Hf (space group P63/mmc), Au on Hf's site at the I2 stacking fault on (0001) by r²SCAN → distance from Au to its nearest atom (on the site nearest the fault plane) 3.109 Å, distance from Au to its nearest atom (far from the fault) 3.095 Å, relaxation volume (far from the fault) -7.3 Å³